crystal & symmetry & system & method & result \\
\hline
SrGa2P2 & P63/mmc & keeping the CaGa2P2 lattice & DFT-PBE & mean nearest-neighbour distance 2.535 angstrom; average nearest-neighbor distance at the 6-coordinate Sr site 2.988 angstrom \\
ordered W0.6Mo0.4 & Fmmm & +2% biaxial strain in (001), no Poisson relaxation & DFT-PBEsol & mean nearest-neighbour distance 2.741 angstrom; minimum distance from W to its nearest neighbors 2.741 angstrom; maximum first-shell W–neighbour separation r_max 2.779 angstrom \\
ordered Sn0.2Si0.8C & P3m1 & ε = +4.5% along [11-20], all other strain components zero & DFT-PBEsol & mean nearest-neighbour distance 1.914 angstrom; minimum distance from C to its nearest neighbors 1.857 angstrom; maximum first-shell C–neighbour separation r_max 2.077 angstrom \\
NaSc2AuO4 & C2/m & ε = -2.4% along [100], all other strain components zero & DFT-PBE & mean nearest-neighbour distance 2.055 angstrom; minimum distance from Sc to its nearest neighbors 2.079 angstrom; maximum first-shell Sc–neighbour separation r_max 2.183 angstrom \\